First-principles data

Hg$_5$Mg$_2$S$_7$ (space group R3m), +3% shear, axes [0001] and [1$\bar{1}$00] | HSE06 (remark: without LO-TO splitting) | maximum zone-center phonon frequency (no LO-TO splitting) 380 cm^-1